Within DFT (r2SCAN), La4SnGeO (space group Cmcm) is found to have an oxygen 2p occupation number per atom of 4.7 and a normalized first moment of the occupied O 2p projected density of states about E_F of -5.25 eV.
YAuSe2 (space group Ima2) was studied in DFT (r2SCAN), where its calculated energy gap equals 1.08 eV.
Within DFT (r2SCAN), Au3Sb (space group Pmmn) is found to have an ε_2 at 0.5 eV excluding the intraband (Drude) term of 115, an ε_2 at 0.75 eV excluding the intraband (Drude) term of 80, an ε_2 at 1 eV excluding the intraband (Drude) term of 58, an ε_2 at 1.25 eV excluding the intraband (Drude) term of 42, an ε_2 at 1.5 eV excluding the intraband (Drude) term of 32 and an ε_2 at 2 eV excluding the intraband (Drude) term of 19.
Within hybrid DFT (HSE06), CaLaCu2O5 (space group P4/mmm) is found to have a calculated energy gap of 0.63 eV.
LaNi4Zn2 (space group I4/mmm) was studied in DFT (r2SCAN), where its free-carrier plasma energy without interband screening equals 3.79 eV, its lowest bare plasma energy over all polarisations equals 2.86 eV, its lowest volume plasmon energy E_p equals 13.32 eV, its −ε′/ε″ (633 nm) equals 0.36, its percentage of solar radiation absorbed by an opaque slab equals 36 % and its T_lum (film thickness 10 nm) equals 22 %.
Ba4CaZr5O15 (space group I-42m) was studied in DFT (r2SCAN), where its barium 5p occupation number per atom equals 5.9, its occupied Ba 5p band centre relative to the VBM equals -10.43 eV, its zirconium 4d occupation number per atom equals 1.8, its occupied Zr 4d band centre relative to the VBM equals -2.70 eV, its oxygen 2p occupation number per atom equals 5.1 and its occupied O 2p band centre relative to the VBM equals -1.65 eV.
Ca2La3Bi3 (space group P63/mcm) was studied in r2SCAN+rVV10, where its plasma frequency ω_p equals 1.58 eV, its v_F,rms equals 3.05 ×10⁵ m/s, its product of resistivity and mean free path equals 66.7 ×10⁻¹⁶ Ω m², its ħω_p,min equals 1.40 eV, its maximum plasma frequency equals 1.89 eV and its ρλ product along the best axis equals 49.8 ×10⁻¹⁶ Ω m².
Rb2CuClF3 (space group Aea2) was studied in r2SCAN+U, where its electric field gradient (EFG) V_zz at copper nuclei equals -16.6 ×10²¹ V/m², its asymmetry parameter η of the Cu EFG tensor equals 0.28, its modulus of the copper nuclear quadrupole coupling e²Qq/h equals 88.1 MHz, its highest-frequency Cu NQR line equals 44.6 MHz, its electric field gradient (EFG) V_zz at chlorine nuclei equals 9.68 ×10²¹ V/m² and its asymmetry parameter η of the Cl EFG tensor equals 0.15.
Sc11Ru4 (space group Fm-3m) was studied in DFT (r2SCAN), where its ε_2 at 3 eV excluding the intraband (Drude) term equals 18 and its ε_2 at 5 eV excluding the intraband (Drude) term equals 8.1.
Ba2CaCu2 (space group P4/mbm) was studied in DFT (r2SCAN), where its interband ε_2 averaged over 800–2500 nm equals 36.
Pt8B2P (space group C2/m) was studied in DFT (r2SCAN), where its platinum 5d occupation number per atom equals 8.9, its normalized first moment of the occupied Pt 5d projected density of states about E_F equals -3.61 eV, its boron 2p occupation number per atom equals 2.5, its normalized first moment of the occupied B 2p projected density of states about E_F equals -5.60 eV, its phosphorus 3p occupation number per atom equals 3.4 and its normalized first moment of the occupied P 3p projected density of states about E_F equals -6.10 eV.
NbFeB2 (space group Pnma) was studied in DFT (r2SCAN), where its avg. Bader charge (Nb) equals 1.46 e, its avg. Bader charge (Fe) equals 0.19 e and its avg. Bader charge (B) equals -0.82 e.
Pd3AuBi8 (space group R-3) was studied in r2SCAN+rVV10, where its bismuth 6p occupation number per atom equals 3.1 and its normalized first moment of the occupied Bi 6p projected density of states about E_F equals -2.88 eV.
La2Cl5 (space group P21/m) was studied in r2SCAN+rVV10 shifted to the HSE06 gap, where its n (λ = 589 nm, E at 11° to a) equals 1.65, its refractive index at 589 nm for light polarized along b equals 1.74 and its refractive index n for 589 nm light polarised at 13° to the c axis equals 2.03.
Ba4Te3F2 (space group C2/m) was studied in r2SCAN+rVV10, where its electric field gradient (EFG) V_zz at fluorine nuclei equals -0.68 ×10²¹ V/m² and its asymmetry parameter η of the F EFG tensor equals 0.39.
Pd5Sn (space group Cmme) was studied in DFT (r2SCAN), where its atomic volume equals 15.6 A^3/atom.
Ta6Zn7 (space group R-3m) was studied in DFT (r2SCAN), where its atomic volume equals 15.3 A^3/atom.
YSc4S4 (space group C2/m) was studied in DFT (r2SCAN), where its ε_2 at 0.5 eV excluding the intraband (Drude) term equals 53, its ε_2 at 0.75 eV excluding the intraband (Drude) term equals 37, its ε_2 at 1 eV excluding the intraband (Drude) term equals 35, its ε_2 at 1.25 eV excluding the intraband (Drude) term equals 34, its ε_2 at 1.5 eV excluding the intraband (Drude) term equals 22 and its ε_2 at 2 eV excluding the intraband (Drude) term equals 9.5.
Within r2SCAN+rVV10, Y3Zr3RuBi2 (space group P-62m) (remark: metallic, and in good metals electrons carry most of the heat) is found to have a B/G of 1.81, a longitudinal sound velocity of 4.25 km/s, a transverse sound velocity of 2.39 km/s, an average sound velocity of 2.66 km/s, a characteristic Debye temperature Θ of 270 K and a theoretical minimum κ_L of 0.58 W/mK.
SrAgAu (space group P-6m2) was studied in DFT (r2SCAN), where its avg. Bader charge (Sr) equals 1.43 e, its avg. Bader charge (Ag) equals -0.46 e and its avg. Bader charge (Au) equals -0.97 e.
Within r2SCAN+rVV10, Sc5Te6 (space group C2/m) is found to have a CIELAB lightness of 59, a CIELAB red-green coordinate a* of -3, a CIELAB yellow-blue coordinate b* of -4 and a chroma in the CIE L*a*b* colour space of 5.
Within DFT (r2SCAN), Pt9GaAl2 (space group P4/mmm) is found to have an elastic modulus c11 of 341 GPa, an elastic modulus c12 of 198 GPa, an elastic modulus c13 of 196 GPa, an elastic modulus c33 of 340 GPa, an elastic modulus c44 of 111 GPa and an elastic modulus c66 of 114 GPa.
Within DFT (r2SCAN), CaAsP (space group C2) is found to have an electron effective mass along the b axis of 0.38 mₑ, a m_e* at 3° from the ab-plane normal of 0.54 mₑ and an electron effective mass at 3° from the a axis of 1.1 mₑ.
K2Cu2Te5 (space group Cmcm) was studied in hybrid DFT (HSE06), where its calculated energy gap equals 0.37 eV.